## CuSc7Zr8N16 (I4/mmm)
DFT-r2SCAN results
volume: 11.7 Å³ per atom

## rhombohedral Na$_8$Si$_7$O$_{18}$ (R$\bar{3}$m, rhombohedral)
DFT-r2SCAN results
volume: 11.1 Å³ per atom